compound; space group; case; functional; result
C₁₈H₁₀Te₄; #2; -; rVV10; heat of formation 0.12 eV/atom
TlLuTe₂; #194; using the CsLuTe₂ cell parameters; DFT-r2SCAN; theoretical minimum direct band gap 2.418 eV